HSE06 ΔSCF run on epitaxial Al0.25Ga0.75N constrained to the in-plane lattice of its GaN(0001) substrate, Al atom (bonded to 3 N at 1.88 to 1.89 Å; 1.9 Å from the defect's centre; 1.0 Å into the Al0.25Ga0.75N from the interface at the N face (000-1) of GaN) at an N vacancy (charge 0; spin moment 1 μB; 0.9 Å into the GaN from the interface at the N face (000-1) of GaN) in a stack (remark: atoms' shifts narrowly missed their lab check; one small model of the interface; the alloy is an ordered stand-in; the mean of any spin-split line; includes a move of the unpaired electrons, which photoemission may not show; the frozen core made Al's shifts 12% off in test molecules) finished: Al 2p BE shift vs. the same atom without the defect = 0.04 eV
r²SCAN ΔSCF run on sapphire (Al2O3), Sn-on-Al substitution (Sn_Al), charge -1, atom: Al with 6 O at 1.90 to 1.93 Å, 3.0 Å from the defect (remark: such values missed their lab check, which had only other elements) finished: Al 2p core-electron binding energy shift (ΔCEBE) relative to the pristine lattice = -0.57 eV, initial-state component of the aluminum 2p XPS chemical shift, referenced to the defect-free host = -0.53 eV, screening contribution to the Al 2p binding-energy shift with respect to the pristine crystal = -0.04 eV
PBEsol ΔSCF on r²SCAN geometries run on wurtzite AlN [P63mc, No. 186], Zn-on-Al substitution (Zn_Al), charge -1, atom: Al with 4 N at 1.84 to 1.91 Å, 3.1 Å from the defect (remark: such values missed their lab check, which had only other elements) finished: Al 2p core-electron binding energy shift (ΔCEBE) relative to the pristine lattice = -0.62 eV
PBEsol ΔSCF on HSE06 geometries run on Al2O3-covered Al0.25Ga0.75N(0001), Al atom (bonded to 3 O at 1.77 to 1.81 Å and 1 N at 1.89 Å; 1.0 Å into the amorphous Al2O3 from the interface at the N face (000-1) of Al0.25Ga0.75N) in a stack (remark: atoms' shifts narrowly missed their lab check; one small model of the interface; the glass has partly ordered; the frozen core made Al's shifts 12% off in test molecules; includes this model's interface dipole) finished: Al 2p binding energy shift relative to the average inside the Al0.25Ga0.75N layer = 0.95 eV, initial-state Al 2p binding-energy shift with respect to the average line position in the Al0.25Ga0.75N interior = 0.47 eV, final-state term of ΔEB(Al 2p) relative to the mean line in the Al0.25Ga0.75N interior = 0.48 eV
r²SCAN ΔSCF run on Ti3AlC(001)/m-HfO2(001)/Ti3AlC(001) MIM structure, Al atom (bonded to 1 O at 1.87 Å and 8 Ti at 2.76 to 3.04 Å; in the electrode's outer plane) in a stack (remark: atoms' shifts narrowly missed their lab check; one small model of the interface; the stack's own moments are left out; the frozen core made Al's shifts 12% off in test molecules) finished: Al 2p chemical shift from the mean binding energy in the electrode interior = 0.47 eV
r²SCAN ΔSCF run on wurtzite GaN [P63mc], Al on Ga's site next to F on N's site, charge +2, atom: Al with 3 N at 1.85 to 1.86 Å and 1 F at 1.88 Å, part of the defect (remark: such values missed their lab check, which had only other elements) finished: Al 2p core-level shift with respect to Al_Ga in the 0 charge state = 1.53 eV, Al 2p initial-state CLS vs. Al_Ga (q = 0) = 1.40 eV, core-hole screening contribution to the Al 2p binding-energy shift with respect to substitutional Al_Ga with charge 0 = 0.13 eV